Calculated properties

1. GaAs (110) surface, otherwise clean, reaction Ga(CH3)2* → GaCH3* + CH3* (decomposition of an adsorbed fragment; the group's CH3 moves to a surface Ga atom that is bonded to its site, and its Ga atom bonds to a surface As atom that is two bonds from its site) at two bonded surface atoms (Ga-CH3 and As-Ga(CH3)2), 1.35 nm² simulation cell: r2SCAN+rVV10 Bader charge of the reacting As atom at the transition state -0.83 e, Bader charge of the reacting C atom at the transition state -0.54 e